DFT results

Ge(100)-(2×1), with one H on each dimer atom, etch step (*Ge)GeF3 → *GeF + GeF2(g) (GeF2 leaving; once the site has reacted with 2 HF), 1.28 nm² cell | r²SCAN+rVV10 (remark: may include the relief of strain in an etched pit) | length of the newly formed Ge–F bond in the product 1.78 Å
Si0.5Ge0.5(100)-(2×1), with one F on each dimer atom, etch step F(g) → F (on its neighbour Ge), with none of the surface's bonds parted (the first reaction of F• near the Ge-Ge back bond of (*Ge)(*Si)GeF2; once the site has reacted with 1 F2), near the site: one Ge atom starts bonded to Si at 2.37, Ge at 2.43, Ge at 2.44, Ge at 2.45 Å, 1.22 nm² cell | r²SCAN+rVV10 (remark: its electronic state is in doubt; one random arrangement of the alloy) | length of the newly formed Ge-F bond in the product 1.84 Å